A (010)-oriented surface of orthorhombic AuCoK2O4 (Amm2) (d_slab = 4.4 Å) was studied in GGA-PBEsol, where its IP equals 2.66 eV.